Compound & Symmetry & Case & Method & Remark & Result \\
\hline
intermetallic RuIr & P$\bar{3}$m1 & (10$\bar{1}$0) face, 7.0 Å thin film & DFT (r2SCAN) & - & workfunction 5.1 eV \\
PdIn & Pm-3m & Ru substituting for Pd, 1 in 16 & AM05 & - & density of states N(E) averaged over approximately E$_F$ ± 0.4 eV 0.349 states/eV per atom \\
magnesium nickel hydride MgNi$_2$H$_3$ & Cmce & - & DFT-PBEsol & - & density of states N(E) averaged over approximately E$_F$ ± 0.4 eV 0.277 states/eV per atom; polycrystalline shear modulus in the Voigt-Reuss-Hill approximation 61.81 GPa; E$_{VRH}$ 159.5 GPa; Voigt-Reuss-Hill Poisson ratio ν$_{VRH}$ 0.290; polycrystalline longitudinal sound velocity 6.272 km s⁻¹; transverse elastic wave velocity in the polycrystal 3.410 km s⁻¹ \\
intermetallic AuCu$_5$Sn$_3$Bi$_3$ & P3m1 & Ni substitutional on Cu (site 1 of 5), on 1 of 15 sublattice sites & r2SCAN+rVV10 & - & density of states N(E) averaged over approximately E$_F$ ± 0.4 eV 0.388 states/eV per atom \\
Ga$_4$Se$_3$S & Cm & two-dimensional (2D) nanosheet, N = 2 layers & DFT (r2SCAN) & doubtful & IP 5.9 eV \\
intermetallic HfRhAl & Pnma & (100) face, 12.6 Å thin film & DFT-PBEsol & - & density of states N(E) averaged over approximately E$_F$ ± 0.2 eV 0.554 states/eV per atom \\
mercury zinc telluride HgZnTe$_2$ & Pna2$_1$ & neutral Te vacancy (site 1 of 2), periodic cell with 32 atoms & DFT (LDA) & - & calculated largest energy gap near the Fermi level 0.691 eV; calculated electronic gap between occupied and empty levels 0.691 eV \\
rhombohedral LaGaO$_3$ & - & Sr substitutional on La, on 1 of 8 sublattice sites & DFT (r2SCAN) & doubtful & cell spin magnetic moment 0.335 μ_B; largest atomic spin magnetic moment 0.024 μ_B \\
palladium tin sulfide PdSnS$_4$ & P2/m & two-dimensional (2D) nanosheet, N = 2 layers & rVV10 & - & IP 6.3 eV \\
BaCa$_2$MgSi$_2$O$_8$ & P$\bar{3}$ & - & TASK & doubtful & directionally averaged hole effective mass (harmonic mean) 3.723 m_e \\
In$_3$P$_2$As & Pmm2 & neutral In antisite on the As site, periodic cell with 24 atoms & DFT (r2SCAN) & doubtful: the moment doesn't fit the electron count, so bands are partly filled on this k-mesh & calculated electronic gap between occupied and empty levels 0.000 eV \\
platinum cobalt germanide PtCo$_3$Ge$_4$ & Pm & - & DFT (LDA) & doubtful: it includes the strain energy of another functional's geometry & ΔH$_f$ -0.4 eV per atom \\
intermetallic IrRh & P4/mmm & neutral Rh vacancy, periodic cell with 32 atoms & DFT (r2SCAN) & - & density of states N(E) averaged over approximately E$_F$ ± 0.4 eV 1.153 states/eV per atom \\
intermetallic SrMo$_{15}$ & Cmmm & middle pair & DFT (r2SCAN) & doubtful & E$_{int}$ of the pair (< 0 for attraction) 0.107 eV \\
NiWO4 & P2/c & Ga substituting for W, 1 in 4 & DFT (r2SCAN) & not the ground state & cell spin magnetic moment 5 μ_B; largest atomic spin magnetic moment 1.594 μ_B \\
tantalum tin sulfide TaSn$_3$S$_8$ & P$\bar{3}$m1 & neutral Sn vacancy (site 2 of 2), 36-atom supercell, elemental reference states & PET-OMAD-S (machine-learned potential) & doubtful: it includes the strain energy of another functional's geometry & defect formation enthalpy ΔH$_f$ 6.3 eV \\
Au2Cu3Al2 & - & (001) film, about 13 Å thick (on the ordered crystal's own axes) & DFT-PBEsol & - & workfunction 4.3 eV \\
intermetallic BaPtAl$_6$ & P4/mmm & neutral Al self-interstitial, periodic cell with 32 atoms & SCAN & - & density of states N(E) averaged over approximately E$_F$ ± 0.4 eV 0.305 states/eV per atom \\
intermetallic RhPt$_2$ & I4$_1$/amd & (001) face, 5.8 Å thin film & DFT-PBEsol & - & density of states N(E) averaged over approximately E$_F$ ± 0.2 eV 1.963 states/eV per atom \\
intermetallic RhCu$_8$ & I4/mmm & (110) face, 21.5 Å thin film & DFT (r2SCAN) & - & average distance from each atom to its closest neighbor 2.505 Å; distance between the top and bottom atomic planes of the slab 19.72 Å; minimum interatomic distance 2.477 Å \\
iridium tin selenide IrSnSe$_4$ & C2/m & - & PET-OMAD-S (machine-learned potential) & doubtful: it includes the strain energy of another functional's geometry & ΔH$_f$ -0.3 eV per atom \\
intermetallic Mn$_2$PtCu & F222 & - & DFT-PBEsol & not the ground state & density of states N(E) averaged over approximately E$_F$ ± 0.4 eV 0.814 states/eV per atom; spin polarization ratio near the Fermi energy -5.26 %; polycrystalline shear modulus in the Voigt-Reuss-Hill approximation 66.70 GPa; E$_{VRH}$ 175.2 GPa; largest atomic spin magnetic moment 3.554 μ_B; Voigt-Reuss-Hill Poisson ratio ν$_{VRH}$ 0.313 \\
intermetallic CoPt$_2$ & P$\bar{6}$2m & Cu substitutional on Pt (12-fold site), on 1 of 18 sublattice sites & DFT (r2SCAN) & - & substitutional energy 0.1 eV \\
intermetallic AgCu$_4$Al$_3$ & P3m1 & (11$\bar{2}$0) face, 4.1 Å thin film & HISS & doubtful: it includes the strain energy of another functional's geometry & specific surface energy 1.2 J/m2 \\
pseudo-hollandite TlCr$_5$S$_8$ & - & neutral Cr vacancy (site 2 of 3), periodic cell with 28 atoms & HSEsol & not the ground state; doubtful: a reported test of magnetic order or of stability may not show what is said of it & cell spin magnetic moment 24 μ_B; largest atomic spin magnetic moment 2.969 μ_B \\
PdAgF6 & P-1 & - & HISS & doubtful: the average over energy may be far from the value at the Fermi level itself, and can even change the other way & density of states N(E) averaged over approximately E$_F$ ± 0.4 eV 0.336 states/eV per atom \\
tantalum niobium molybdenum selenide Ta$_2$Nb$_2$MoSe$_{10}$ & R3m & neutral Se vacancy (site 8 of 10), 45-atom supercell, elemental reference states & HSE06+D3(BJ) & doubtful: it includes the strain energy of another functional's geometry & defect formation enthalpy ΔH$_f$ 2.8 eV \\
calcium platinum gallium silicide Ca$_2$Pt$_7$GaSi$_3$ & I$\bar{4}$m2 & neutral Si vacancy (5-fold site), periodic cell with 26 atoms & DFT (LDA) & - & density of states N(E) averaged over approximately E$_F$ ± 0.4 eV 0.395 states/eV per atom \\
hafnium palladium germanide Hf$_2$PdGe$_2$ & P4/mbm & - & WC & - & density of states N(E) averaged over approximately E$_F$ ± 0.4 eV 0.403 states/eV per atom \\
BeTl$_2$SiTe$_4$ & I$\bar{4}$2m & (100) face, 8.3 Å thin film & DFT (LDA) & - & IP 5.5 eV \\
strontium arsenide Sr$_2$As & I4/mmm & Ge substitutional on As, on 1 of 10 sublattice sites & r2SCAN+D3(BJ)-ATM & - & cell spin magnetic moment 1 μ_B; largest atomic spin magnetic moment 0.060 μ_B \\
cobalt selenide CoSe & R3m & P substitutional on Se, on 1 of 15 sublattice sites & hybrid DFT (HSE06) & - & substitutional energy 0.0 eV \\